crystal	case	theory	maximum eigenvalue of the atom's 3×3 on-site Hessian block (all other atoms frozen) [eV/Å²]	middle eigenvalue of the on-site force-constant matrix with all other atoms held fixed [eV/Å²]	minimum principal value of the onsite force-constant tensor Φii (all other atoms clamped) [eV/Å²]
c-silicon	defect pair of an interstitial O atom and Pt at a substitutional site (O_i–Pt_Si), charge -1, Cs symmetry, atom: the defect's O, with 2 Si as neighbours	r²SCAN	59.6	1.54	1.10